Within r2SCAN, Al4Ru2Th3 [P-6] is found to have a mean atomic volume of 21 Å³/atom.